Calculated properties

Task: estimate the MACE-MPA-0 (machine-learned potential) result for BiOsBa₂O₆ [R3̄, No. 148] (-1.5% uniaxial strain along [1-100]) (remark: not the ground state; doubtful: the cells may differ in a second way, such as a distortion that only some of them made, so their differences needn't come from the stated change).
Answer: lowest optical phonon frequency at Γ (imaginary shown as negative) 47.14 cm⁻¹

Task: estimate the r2SCAN result for PdCo₃Fe₂ [P4mm, No. 99].
Answer: lowest optical phonon frequency at Γ (imaginary shown as negative) 102.6 cm⁻¹

Task: estimate the HSE06 result for AlAg₂Ca₃ [P4/mmm, No. 123].
Answer: lowest optical phonon frequency at Γ (imaginary shown as negative) 59.02 cm⁻¹

Q: What does HISS give for Mg₅O₂Te₃ [I4̄m2, No. 119]?
A: The lowest optical phonon frequency at Γ (imaginary shown as negative) is 20.68 cm⁻¹.

Task: estimate the SOGGA result for SnLiAs [R3̄m, No. 166] (-3% biaxial strain in the (10-10) plane, other dimensions held).
Answer: lowest optical phonon frequency at Γ (imaginary shown as negative) 73.87 cm⁻¹

Q: What does r2SCAN give for ZnAuAgMgCa [C222₁, No. 20]?
A: The lowest optical phonon frequency at Γ (imaginary shown as negative) is 36.34 cm⁻¹.

Q: What does PET-OMAD-S (machine-learned potential) give for CdTl4P4S [R3m]?
A: The lowest optical phonon frequency at Γ (imaginary shown as negative) is 27.12 cm⁻¹.

Task: estimate the PET-OMat-S (machine-learned potential) result for 4H-Ge (-2.4% uniaxial strain along [11-20]).
Answer: lowest optical phonon frequency at Γ (imaginary shown as negative) 45.91 cm⁻¹